Computed values

trigonal Gd₃In₅O₁₂ (space group P31m)
functional: r2SCAN meta-GGA
spin-spiral energy gain over the lowest collinear state: 0.0 meV per magnetic atom
spin-spiral rotation angle per unit length: 0 ° per nm
departure from collinearity between the closest mutually rotated neighbouring moments in the spiral: 0.00 degrees

FeCo2Ga4 (space group Cmmm)
functional: r2SCAN meta-GGA
spin-spiral energy gain over the lowest collinear state: 0.0 meV per magnetic atom
spin-spiral rotation angle per unit length: 0 ° per nm
departure from collinearity between the closest mutually rotated neighbouring moments in the spiral: 0.00 degrees

rhombohedral Sr₄RuO₆ (space group R3̄c)
functional: r2SCAN meta-GGA
spin-spiral energy gain over the lowest collinear state: 0.0 meV per magnetic atom
relative reduction in the energy cost of a spin twist due to competing magnetic couplings: 65 %
departure from collinearity between the closest mutually rotated neighbouring moments in the spiral: 0.00 degrees
spin-spiral rotation angle per unit length: 0 ° per nm

rhombohedral Mn₆WO₁₂ (space group R3̄)
functional: r2SCAN meta-GGA
spin-spiral energy gain over the lowest collinear state: 0.0 meV per magnetic atom
spin-spiral rotation angle per unit length: 0 ° per nm
departure from collinearity between the closest mutually rotated neighbouring moments in the spiral: 0.00 degrees

triclinic Na₂FeAlMo₂O₁₀ (space group P1̄)
functional: r2SCAN+U
spin-spiral energy gain over the lowest collinear state: 0.0 meV per magnetic atom
departure from collinearity between the closest mutually rotated neighbouring moments in the spiral: 0.00 degrees
spin-spiral rotation angle per unit length: 0 ° per nm

pyroxene SrMnGe₂O₆
functional: r2SCAN+U
spin-spiral energy gain over the lowest collinear state: 0.0 meV per magnetic atom
relative reduction in the energy cost of a spin twist due to competing magnetic couplings: 0.00 %
departure from collinearity between the closest mutually rotated neighbouring moments in the spiral: 0.00 degrees
spin-spiral rotation angle per unit length: 0 ° per nm

trigonal RbFe₃Mo₂O₁₁ (space group P321)
functional: r2SCAN+U
spin-spiral energy gain over the lowest collinear state: 0.0 meV per magnetic atom
spin-spiral rotation angle per unit length: 0 ° per nm
departure from collinearity between the closest mutually rotated neighbouring moments in the spiral: 0.00 degrees

orthorhombic Mn₂SiO₆ (space group Pbcn)
functional: r2SCAN+U
spin-spiral energy gain over the lowest collinear state: 0.4 meV per magnetic atom

orthorhombic CoFeSc₂GaO₇ (space group Pmma)
functional: r2SCAN+U
spin-spiral energy gain over the lowest collinear state: 5.9 meV per magnetic atom
spin-spiral rotation angle per unit length: 420 ° per nm

tetragonal Sr₆ZrTi₃Tc₂O₁₈ (space group I4)
functional: r2SCAN+U
spin-spiral energy gain over the lowest collinear state: 0.0 meV per magnetic atom
departure from collinearity between the closest mutually rotated neighbouring moments in the spiral: 0.00 degrees
spin-spiral rotation angle per unit length: 0 ° per nm

orthorhombic MnIn₂Te₃Se (space group Pmm2)
functional: r2SCAN+rVV10
spin-spiral energy gain over the lowest collinear state: 4.4 meV per magnetic atom
spin-spiral rotation angle per unit length: 236 ° per nm
modulation period of the spiral spin structure: 15 Å

monoclinic AgFeF₅ (space group C2/c)
functional: r2SCAN+U
spin-spiral energy gain over the lowest collinear state: 0.0 meV per magnetic atom
relative reduction in the energy cost of a spin twist due to competing magnetic couplings: 15 %
departure from collinearity between the closest mutually rotated neighbouring moments in the spiral: 0.00 degrees
spin-spiral rotation angle per unit length: 0 ° per nm